Computed values

Compound; Space group; Functional; Result
ZrTa2C3; Immm; r²SCAN; color coordinate difference a* − b* 3.9
RuSn; P2_13; r²SCAN; enthalpy of formation -0.03 eV/atom
AlCoMn2; F-43m; r²SCAN; incompressibility 105 GPa
SrLaSi4; I-4m2; r²SCAN; ρ(300 K) for 8 nm × 8 nm wire from r2SCAN 36.4 uOhm cm